Computed values

non-crystalline Si3N4 with 4.3 surface NH2 and 4.3 surface NH per square nanometer, H2O adsorbed on a full inhibitor layer of 2,2,6,6-tetramethyl-3,5-heptanedione (enol) (bound by Hthd + NH2* → C11H19O2* + NH3; 1.7 per nm²), 1.16 nm² periodic slab model | ωB97M-V//r²SCAN+rVV10 (remark: r2SCAN+rVV10 missed its lab check on layers' densities and losses; one patch of a glass that a learned potential made; the slab has a lower form) | energy change on adsorption of the intact molecule (negative if bound): -0.29 eV
clean CoSi2(111) terminated by a Si-Co-Si trilayer, reaction MoCl5 → MoCl4* + Cl* at a full inhibitor layer of (dimethylamino)trimethylsilane (bound by SiMe3(NMe2) → SiC5H14N* + H*; 2.7 per nm²), less one molecule per cell,, in-plane cell area 1.10 nm², pressure of the gas 10 Pa | transition-state theory on r²SCAN+rVV10 (remark: not checked against measurements; from a constrained structure, not a true saddle; the adsorbed precursor is ionized, so this holds only at about one per cell; with estimated vibrations) | log10 of forward reaction events per site per second at 400 °C, disregarding the reverse reaction: 4.1
amorphous HfO2 with 6.7 OH per nm², reaction O-H* + HfCl4 → O-HfCl3* + HCl at a full inhibitor layer of methanethiol (bound by MeSH + OH* → CH3S* + H2O; 3.3 per nm²), less one molecule per cell,, 1.19 nm² cell, gas at 10 Pa | transition-state theory on rev-vdW-DF2//r²SCAN+rVV10 (remark: not checked against measurements; from a constrained structure, not a true saddle; one patch of a glass that a learned potential made; with estimated vibrations) | base-10 logarithm of the unimolecular rate constant from the adsorbed state in s⁻¹ at 250 °C: 3.8 | lg of the reactive collision probability at the surface at 250 °C: -1.9
a-SiO2 (4.1 OH/nm²), reaction Ru(tmm)(CO)3 → Ru(tmm)(CO)2* + CO (Ru(tmm)(CO)3 = tricarbonyl(trimethylenemethane)ruthenium) at a full inhibitor layer of (dimethylamino)dimethyl(octyl)silane (bound by SiMe2(nOct)(NMe2) + H* → SiC10H23* + C2H7N; 2.8 per nm²), in-plane cell area 1.45 nm², pressure of the gas 10 Pa | transition-state theory on ωB97M-V//r²SCAN+rVV10 (remark: not checked against measurements; from a constrained structure, not a true saddle; one patch of a glass that a learned potential made; the slab has a lower form; with estimated vibrations) | base-10 logarithm of the unimolecular rate constant from the adsorbed state in s⁻¹ at 250 °C: -25.0